Simulation summary

Compound  Symmetry  System  Theory  Remark  Result
TaVTi4Ga2  No. 139  biaxial ε∥ = +1%, (001) plane  SevenNet-l3i5 (machine-learned potential)  doubtful: it relaxed to a cell whose proportions differ from the given one's by over 8%  ΔE vs. the undeformed cell 0.389 meV/atom; mean biaxial stress (tension positive) 0.404 GPa
SrLa2S2F4  No. 139  biaxial ε∥ = -0.5%, (001) plane  DFT (r2SCAN)  -  ΔE vs. the undeformed cell 0.430 meV/atom; mean biaxial stress (tension positive) -0.772 GPa
alpha-lead(II) oxide  -  -3% [001] uniaxial strain  rev-vdW-DF2  doubtful: the pseudopotential, basis or grid may have caused an error  ΔE vs. the undeformed cell 1.410 meV/atom; uniaxial stress (+ tensile, − compressive) -0.515 GPa
NbCoSi  F-43m  +4.5% uniaxial strain along [111]  DFT (LDA)  -  ΔE vs. the undeformed cell 24.61 meV/atom; uniaxial stress (+ tensile, − compressive) 12.18 GPa
Ag2InGaSe2Te2  No. 5  biaxial ε∥ = +3%, (001) plane  DFT-PBEsol  -  ΔE vs. the undeformed cell 12.34 meV/atom; mean biaxial stress (tension positive) 2.282 GPa
wurtzite indium antimonide  -  uniaxial ε_[0001] = +1.5%, ε⊥ = 0  DFT (r2SCAN)  -  ΔE vs. the undeformed cell 2.043 meV/atom; uniaxial stress (+ tensile, − compressive) 1.229 GPa
NaInSe2  P-3m1  -3% biaxial strain in the (0001) plane  DFT (r2SCAN)  -  ΔE vs. the undeformed cell 16.98 meV/atom; mean biaxial stress (tension positive) -3.931 GPa
Nb4VCrC2N4  Cm  -1.5% biaxial strain in the (100) plane  PET-OMAD-S (machine-learned potential)  -  ΔE vs. the undeformed cell 9.686 meV/atom; mean biaxial stress (tension positive) -10.57 GPa
wakefieldite (yttrium orthovanadate)  -  [001]–[100] shear strain: +4.5%  r²SCAN+D3(BJ)  -  ΔE vs. the undeformed cell 4.140 meV/atom; σ_shear 2.232 GPa
KRb3Pt2H4  No. 115  -0.8% [100] uniaxial strain  PET-MAD-S 1.6 (machine-learned potential)  -  ΔE vs. the undeformed cell 0.129 meV/atom; uniaxial stress (+ tensile, − compressive) -0.225 GPa
CoInSi  No. 11  biaxial ε∥ = +3%, (010) plane  PET-OMat-S (machine-learned potential)  -  ΔE vs. the undeformed cell 16.57 meV/atom; mean biaxial stress (tension positive) 5.161 GPa
LiSi2P3  No. 44  [001]–[100] shear strain: +2.25%  rev-vdW-DF2  -  ΔE vs. the undeformed cell 1.343 meV/atom; σ_shear 0.994 GPa